Calculated properties

3-atom Au cluster on bare Ti-terminated TiN(111), lowest form found, unreacted with the surface | DFT-PBEsol (remark: the same calculation in r2SCAN+rVV10 missed its lab check; the program warned about an electronic state; the slab's magnetism may be an artefact) | per-atom dissociation energy of the supported cluster into isolated adatoms: 0.07 eV | binding energy of one atom to the rest of the adsorbed cluster, relative to an isolated adatom (positive if bound): 0.13 eV